Simulation summary

| Formula | Symmetry | Functional | Result |
|---|---|---|---|
| LaPtSb | F-43m | r²SCAN+rVV10 | conduction-band density-of-states effective mass 0.042 m_0; CB effective density of states at 300 K 2.2e+17 per cm³; energy distance from the lowest conduction band to the next 0.82 eV; hole effective mass 0.26 m_0; hole DOS effective mass 0.76 m_0; valence band effective density of states N_v at 300 K 1.7e+19 per cm³ |
| CaNiSnO(PO4)2 | Pnma | r²SCAN+U | zz component of the Ca electric-field-gradient tensor in its principal axis system 2.49 ×10²¹ V/m²; (V_xx − V_yy)/V_zz at the Ca site 0.83; absolute value of eQV_zz/h at the calcium nucleus 2.45 MHz; highest nuclear quadrupole resonance frequency of calcium 0.486 MHz; zz component of the Ni electric-field-gradient tensor in its principal axis system 5.08 ×10²¹ V/m²; (V_xx − V_yy)/V_zz at the Ni site 0.53 |
| PdCu4Au | P21/m | DFT-r2SCAN | absorption cross section per unit volume of a small sphere in water from 400 to 700 nm 24 μm²/μm³; absorption cross section per unit volume of a small sphere in water from 700 to 1350 nm 3.5 μm²/μm³ |
| NaLiB4O7 | Fdd2 | DFT-r2SCAN | B_0 67 GPa |
| Y2AgIn2 | C2/m | DFT-r2SCAN | color coordinate L* 71; a* 2; CIELAB b* (+ yellow, − blue) 4; chroma in the CIE L*a*b* colour space 4 |
| C7H10F6O4 | C2/c | r²SCAN+rVV10 shifted to the HSE06 gap | RI (long-wavelength limit) 1.47; electronic contribution to the dielectric constant 2.17; n at 589 nm 1.48; long-wavelength Δn 0.016; Δn(589 nm) 0.017; Abbe value 97 |
| Ta4CuGe | P4/mcc | DFT-r2SCAN | interband part of Im ε(ω) at a photon energy of 3 eV 17; interband part of Im ε(ω) at a photon energy of 5 eV 11 |
| HoCuS2 | Pnma | DFT-r2SCAN | stiffness coefficient c11 116 GPa; stiffness coefficient c12 48.3 GPa; stiffness coefficient c13 63.9 GPa; stiffness coefficient c22 140 GPa; stiffness coefficient c23 50.6 GPa; stiffness coefficient c33 140 GPa |
| La2CoAl8 | P4/mmm | DFT-r2SCAN | density of states at the Fermi level 0.32 per eV per atom |
| Ca2IrAg | P4/mmm | DFT-r2SCAN | average volume per atom 22.0 Å³/atom |
| ThCo5 | P6/mmm | DFT-r2SCAN | plasma energy 3.38 eV; rms Fermi velocity ⟨v_F²⟩^(1/2) 2.75 ×10⁵ m/s; ρ·λ 15.3 ×10⁻¹⁶ Ω m²; minimum plasma frequency 3.08 eV; maximum Drude plasma frequency 3.89 eV; ρλ along the most favorable axis 12.3 ×10⁻¹⁶ Ω m² |
| FrNaH2 | P4/nmm | DFT-r2SCAN | average volume per atom 23.4 Å³/atom |
| Zr5Ru6Al | Immm | DFT-r2SCAN | density of states at the Fermi level 0.21 per eV per atom |
| Rb4LiPu3O12 | I4/m | r²SCAN+U | μ_0M_s 0.11 T |
| Mg2PtCu | I-4m2 | DFT-r2SCAN | color coordinate L* 80; a* 6; CIELAB b* (+ yellow, − blue) 9; chroma in the CIE L*a*b* colour space 11 |
| HfCrZn11 | C2/m | DFT-r2SCAN | absolute value of eQV_zz/h at the chromium nucleus 4.02 MHz; highest nuclear quadrupole resonance frequency of chromium 2.15 MHz |
| PdPt6Cu | Fm-3m | DFT-r2SCAN | interband part of Im ε(ω) at a photon energy of 0.5 eV 120; interband part of Im ε(ω) at a photon energy of 0.75 eV 71; interband part of Im ε(ω) at a photon energy of 1 eV 47; interband part of Im ε(ω) at a photon energy of 1.25 eV 34; interband part of Im ε(ω) at a photon energy of 1.5 eV 29; interband part of Im ε(ω) at a photon energy of 2 eV 21 |
| PtIn | P63/mmc | DFT-r2SCAN | ρλ along the worst axis 20.6 ×10⁻¹⁶ Ω m² |
| C7H9BO3 | P21/c | r²SCAN+rVV10 | occupation n_2p per C atom 2.8; occupied C 2p band centre relative to the VBM -4.58 eV; occupation n_1s per H atom 0.6; occupied H 1s band centre relative to the VBM -5.71 eV; occupation n_2p per B atom 1.3; occupied B 2p band centre relative to the VBM -5.28 eV |
| MgHgCd2S4 | I-42m | r²SCAN+rVV10 | elastic shear modulus 16.4 GPa; tensile modulus 45.2 GPa; Poisson ratio 0.38; mass per unit volume 4.90 g/cm3; bulk modulus B 62.0 GPa; A_U 1.4 |
| ScMg2Ag2 | Cmmm | DFT-r2SCAN | ε′(633 nm) -4.7; ε″(633 nm) 15 |
| KLa2CuSe4 | Cmcm | r²SCAN+rVV10 | splitting of the top two valence bands 0.01 eV |
| MgNiSn | P4/nmm | DFT-r2SCAN | ε′(633 nm) -3.4; ε″(633 nm) 7.8 |
| HfNbMo | Imma | DFT-r2SCAN | plasma energy 4.59 eV; rms Fermi velocity ⟨v_F²⟩^(1/2) 3.92 ×10⁵ m/s; ρ·λ 10.5 ×10⁻¹⁶ Ω m²; minimum plasma frequency 4.32 eV; maximum Drude plasma frequency 5.06 eV; ρλ along the most favorable axis 9.08 ×10⁻¹⁶ Ω m² |
| HfPd4Pt3 | Immm | DFT-r2SCAN | interband part of Im ε(ω) at a photon energy of 0.5 eV 63; interband part of Im ε(ω) at a photon energy of 0.75 eV 56; interband part of Im ε(ω) at a photon energy of 1 eV 50; interband part of Im ε(ω) at a photon energy of 1.25 eV 44; interband part of Im ε(ω) at a photon energy of 1.5 eV 38; interband part of Im ε(ω) at a photon energy of 2 eV 31 |
| Ba5RhBr5 | C2/m | r²SCAN+rVV10 | net magnetic moment μ 0.00 Bohr magnetons per atom |
| Cs3ThNp2Se6 | C2/m | r²SCAN+rVV10 | total DOS at the Fermi energy calculated with SOC 0.36 per eV per atom |
| Sc4Rh2AgIn | R-3m | DFT-r2SCAN | enthalpy of formation -0.66 eV/atom |
| La3Cu3Bi4 | I-43d | r²SCAN+rVV10 | occupation n_5d per La atom 2.2; occupied La 5d band centre relative to the VBM -2.32 eV; occupation n_4f per La atom 0.2; occupied La 4f band centre relative to the VBM -1.49 eV; occupation n_3d per Cu atom 9.7; occupied Cu 3d band centre relative to the VBM -3.14 eV |
| PuAl2Si2 | Imma | DFT-r2SCAN | zz component of the Si electric-field-gradient tensor in its principal axis system -2.02 ×10²¹ V/m²; (V_xx − V_yy)/V_zz at the Si site 0.09 |
| ordered Hf0.5Zr0.5As | P63mc | DFT-r2SCAN | absorption cross section per unit volume of a small sphere in water from 400 to 700 nm 18 μm²/μm³; absorption cross section per unit volume of a small sphere in water from 700 to 1350 nm 5.5 μm²/μm³ |
| ScFeC | C2/m | DFT-r2SCAN | ⟨q_Bader⟩(Sc) 1.56 e; ⟨q_Bader⟩(Fe) 0.03 e; ⟨q_Bader⟩(C) -1.60 e |